CrN in I4/mmm, #139
functional: MVS
density of states within about 0.4 eV of the Fermi level: 0.211 states/eV per atom
largest spin moment on one atom: 2.678 μB
measured: CrN (phase not stated): ordered moment 2.36 μB (for Cr, 4.2 K, low-temperature distorted phase, neutron diffraction)

Cu4InAl in C2/m
functional: PBEsol
volume: 13.4 Å³/atom

Ni2TaSi2 in I4/mmm, #139
functional: SevenNet-l3i5 (machine-learned potential)
volume: 13.0 Å³/atom

C2H6Br5SeTa in Cmc21, +0.8% biaxial strain in the (100) plane
functional: r²SCAN+rVV10
remark: doubtful
electron effective mass: 3.70 m_e

Zr4C2NO in Imma, #74
functional: SevenNet-l3i5 (machine-learned potential)
formation energy: -1.54 eV/atom

AgCa2LiCl6 in R3, #146
functional: vdW-DF
electron effective mass: 0.58 m_e

Sn2AuCu5 in Amm2, #38, ε_biax = -0.75% in the (001) plane
functional: SevenNet-l3i5 (machine-learned potential)
energy relative to the unstrained cell: 0.341 meV/atom
mean in-plane stress, positive in tension: -0.463 GPa

Pd4Ag5 in C2/m
functional: EAM (force field)
bulk modulus: 138 GPa

B3 ZnO, under +3.38% shear between [110] and [001]
functional: PBEsol+U
energy relative to the unstrained cell: 2.717 meV/atom
shear stress: 2.189 GPa

TiFeAs in P-62m
functional: HSE06
remark: doubtful: a missing or small moment may come from starting with too little spin, or none
formation energy: -0.33 eV/atom

Al12PtCu in R-3, #148
functional: HSE06
remark: doubtful: it includes the strain energy of another functional's geometry
formation energy: -0.18 eV/atom

In2Pd4LuMg in R-3m, #166
functional: rSCAN
density of states within about 0.2 eV of the Fermi level: 0.351 states/eV per atom